[LAK on r2SCAN geometries] Zn2SnO4 (P4122) with W on 25% of the Sn sites (3.1×10²¹ cm⁻³), periodic array of neutral dopants, at the undoped r2SCAN lattice, no spin-orbit coupling (remark: not checked against measurements; dopant states pin the Fermi level, so the carrier count is an estimate): mag. moment/dopant = 1.99 μ_B, W local moment = 1.56 μ_B, spin moment on the atoms adjacent to W = 0.08 μ_B
[r2SCAN meta-GGA] 1.56 at.% Mn-substituted Si (Fd-3m, impurity density 7.7×10²⁰ cm⁻³), periodic doping, neutral charge state, lattice vectors held at pristine r2SCAN values, -43m symmetry at the dopant, SOC off (remark: not checked against measurements): mag. moment/dopant = 3 μ_B, Mn local moment = 3.51 μ_B, spin moment on the atoms adjacent to Mn = -0.32 μ_B